First-principles data

TiPd5Au4 (C2/m) by r2SCAN → unscreened Drude plasma frequency ħω_p 3.71 eV, lowest principal unscreened plasma frequency 3.19 eV, −Re(ε)/Im(ε) at a wavelength of 633 nm 0.58, αs (opaque sample) 33 %, visible light transmission (VLT) through a 10 nm film 21 %, bandwidth of hyperbolic dispersion 0.00 eV
RbCaNpCl6 (P-31c) by r2SCAN+rVV10 → formation energy per atom -2.53 eV/atom
Ga2Hf5N3 (R-3m) by r2SCAN → mean Ga Bader volume 21.8 Å3, mean Hf Bader volume 13.3 Å3, mean N Bader volume 11.9 Å3
Pt3Cu3Ga2 (Pmmm) by r2SCAN → Fermi-level DOS projected onto Pt 5d orbitals (per eV per Pt atom) 0.18, Fermi-level DOS projected onto Cu 3d orbitals (per eV per Cu atom) 0.12, Fermi-level DOS projected onto Ga 4s orbitals (per eV per Ga atom) 0.029, Fermi-level DOS projected onto Ga 4p orbitals (per eV per Ga atom) 0.27
Rb4RuO5 (C2) by r2SCAN → Rb 4p orbital occupancy per atom 5.9, mean energy of the filled rubidium 4p states measured from the valence band edge -11.00 eV, Ru 4d orbital occupancy per atom 5.4, mean energy of the filled ruthenium 4d states measured from the valence band edge -5.04 eV, O 2p orbital occupancy per atom 5.0, mean energy of the filled oxygen 2p states measured from the valence band edge -2.73 eV
KLi2LaBr6 (R3) by r2SCAN+rVV10 → mh* (ab plane) 7.9 m0, effective hole mass along the crystallographic c axis 3.7 m0
SrSc2Pt2 (I4/mmm) by r2SCAN → magnitude of e²qQ/h at the Sc site 13.2 MHz, highest NQR transition frequency for Sc 2.83 MHz
NaCo2Mo2O10H3 (C2/m) by r2SCAN+U → energy above the hull (EAH) 0.0 meV atom⁻¹, density ρ 4.07 g cm⁻³
BiIn2IrO8 (Cmmm) by r2SCAN → elastic stiffness C44 64.5 GPa, elastic stiffness C55 88.6 GPa, elastic stiffness C66 24.1 GPa
Mo2B3 (Cmcm) by r2SCAN → reflectivity for light of wavelength 450 nm 55 %, reflectivity for light of wavelength 550 nm 64 %, reflectivity for light of wavelength 633 nm 68 %, reflectivity for light of wavelength 650 nm 69 %
Sc2GeAs (R-3m) by r2SCAN → unscreened Drude plasma frequency ħω_p 4.29 eV, lowest principal unscreened plasma frequency 2.66 eV, lowest plasmon energy 16.76 eV, αs (opaque sample) 50 %, visible light transmission (VLT) through a 10 nm film 40 %, bandwidth of hyperbolic dispersion 0.00 eV
NaCu2AcF8 (I422) by r2SCAN → Cu-site μ_spin magnitude (incl. SOC) 0.76 μB
Ca2FeMoO6 (C2/m) by r2SCAN+U → linear pressure coefficient of Eg -24.5 meV/GPa, computed derivative of the band gap with respect to ln V 3.66 eV, computed rate of change of the minimum vertical gap with the natural logarithm of volume 2.41 eV, volume scaling exponent of the magnetic moment -0.13, incompressibility K 149 GPa
BaMn2FeH8 (P-3) by r2SCAN → mh* (ab plane) 10 m0, effective hole mass along the crystallographic c axis 10 m0
YScZn3 (C2/m) by r2SCAN → imaginary part of the dielectric constant due to interband transitions at 0.5 eV 38, imaginary part of the dielectric constant due to interband transitions at 0.75 eV 51, imaginary part of the dielectric constant due to interband transitions at 1 eV 53, imaginary part of the dielectric constant due to interband transitions at 1.25 eV 53, imaginary part of the dielectric constant due to interband transitions at 1.5 eV 34, imaginary part of the dielectric constant due to interband transitions at 2 eV 18
Cs3Hg2PdF9 (P-3m1) by r2SCAN → average electron effective mass 0.47 m0